When tricarbonyl(trimethylenemethane)ruthenium adsorbed on a full inhibitor layer of butanethiol (bound by BuSH + F* → C4H9S* + HF; 4.2 per nm²), less one molecule per cell, on non-crystalline HfO2 with an areal fluorine density of 6.7 atoms nm⁻² (cell footprint 1.19 nm², gas pressure set to 10 Pa) is calculated with transition-state theory on ωB97M-V//r2SCAN+rVV10 (remark: not checked against measurements; one patch of a glass that a learned potential made; the slab has a lower form; with estimated vibrations), the base-10 logarithm of the equilibrium fractional coverage of the intact adsorbate at 250 °C, without reactions is -6.2.